Computed values

[r2SCAN+D3(BJ)-ATM] NiAs-type magnesium telluride (P6_3/mmc, No. 194), magnesium-site tantalum, 1 of 36 replaced: substitution energy E_sub = 3.08 eV